Simulation summary

Crystal; Symmetry; Case; Theory; Result
Sr2TiPt4Ga3; P-4m2; -; SevenNet-l3i5 (machine-learned potential); "elastic constant C44 22.42 GPa; Poisson's ratio (Hill average) 0.413; longitudinal speed of sound in a polycrystal 3.503 km/s; transverse speed of sound in a polycrystal 1.350 km/s; elastic Debye temperature 167.1 K"
YV2Al4 intermetallic; I4/mmm, tetragonal; -; PBEsol; density of states within about 0.2 eV of the Fermi level 0.620 states/eV per atom
tetragonal Nb4N3; -; ε_[110] = +1.5%, uniaxial; r2SCAN; volume 12.0 Å³/atom
CdSn2As2 (cadmium tin arsenide); R-3m, rhombohedral; -; revTPSS; density of states within about 0.2 eV of the Fermi level 0.289 states/eV per atom